Computed values

formula	system	functional	remark	surface energy [J/m²]
the (110) surface of cubic (Fm-3m) HfO2	bare, lowest termination found	r²SCAN+rVV10	not checked against measurements; keeps its phase only while its symmetry is held	1.90
(100) surface of antipolar orthorhombic (Pbca) Hf0.5Zr0.5O2	long axis a, bare, lowest termination found	r²SCAN+rVV10	not checked against measurements	2.10